Simulation summary

RhRb2Cs2O4 (space group C2/m, no. 12) was studied in r2SCAN meta-GGA, where its electron band mass equals 7.20 mₑ.
Within r2SCAN meta-GGA, CrBi2O6 (space group Aea2, no. 41) is found to have an electron band mass of 1.30 mₑ.
Within r2SCAN meta-GGA, CaMg5As4 (space group P-3m1) is found to have an electron band mass of 0.42 mₑ.
BiCdSr2As (space group Cmc2_1, no. 36) was studied in r2SCAN+rVV10, where its electron band mass equals 0.10 mₑ.
Ca3ZnPu2N6 (space group C2/m) was studied in r2SCAN meta-GGA, where its electron band mass equals 7.90 mₑ.
Within r2SCAN+U+rVV10, MoTl2Br4Cl2 (space group C2/m, no. 12) is found to have an electron band mass of 1.40 mₑ.
CuDy2RbSeS3 (space group Cmcm, no. 63) was studied in r2SCAN meta-GGA, where its electron band mass equals 0.68 mₑ.
BaCoP2O8 (space group R-3, no. 148) was studied in r2SCAN+U, where its electron band mass equals 16.00 mₑ.
MoHfGaO6 (space group P4_2nm, no. 102) was studied in r2SCAN+U, where its electron band mass equals 8.10 mₑ.
Within r2SCAN+U+rVV10, NiO2 (space group P6_3mc, no. 186) is found to have an electron band mass of 0.89 mₑ.
CuAg2CeCl8 (space group P-1, no. 2) was studied in r2SCAN+rVV10, where its electron band mass equals 38.00 mₑ.
RbHPO3F (space group P2_1/c, no. 14) was studied in r2SCAN meta-GGA, where its electron band mass equals 0.53 mₑ.
Within r2SCAN meta-GGA, FeAsTe (space group P2_1/c, no. 14) is found to have an electron band mass of 1.90 mₑ.
FeCaTeO6 (space group P-31c, no. 163) was studied in r2SCAN+U, where its electron band mass equals 2.60 mₑ.
OsGdSr2O6 (space group P2_1/c, no. 14) was studied in r2SCAN meta-GGA, where its electron band mass equals 0.84 mₑ.
Zn2AsI (space group I-42d, no. 122) was studied in r2SCAN+rVV10, where its electron band mass equals 0.14 mₑ.
V2Sc4O9 (space group P-3c1, no. 165) was studied in r2SCAN+U, where its electron band mass equals 6.50 mₑ.
Within r2SCAN meta-GGA, Sr3Sn2 (space group P43212) is found to have an electron band mass of 0.53 mₑ.
NaCdGaF6 (space group P-31c) was studied in r2SCAN meta-GGA, where its electron band mass equals 0.51 mₑ.
C17H15NO3 (space group P-1, no. 2) was studied in r2SCAN+rVV10, where its electron band mass equals 4.60 mₑ.
AgCu2SbSe4 (space group I-42m) was studied in HSE06 with spin–orbit coupling, where its electron band mass equals 0.07 mₑ.
Within r2SCAN+U+rVV10, Fe2TlKBr8 (space group P-1, no. 2) is found to have an electron band mass of 6.70 mₑ.
Within r2SCAN meta-GGA, PuCa3N4 (space group C2/m, no. 12) is found to have an electron band mass of 2.80 mₑ.
Within r2SCAN meta-GGA, RbCuSe2O8 (space group C2/m, no. 12) is found to have an electron band mass of 3.70 mₑ.